DFT (r2SCAN) predicts that orthorhombic Cu2RhTi2Ge2Si2 in Pnma, orthorhombic has a ρ_calc of 6.84 g/cm3, an energy relative to competing phases of 138 meV/atom, an energy of cohesion of 4.81 eV/atom and a total DOS at the Fermi energy of 0.36 per eV per atom.
DFT (r2SCAN) gives cubic sodium orthoniobate in I-43m, cubic a net spin moment of 0.00 μ_B/atom.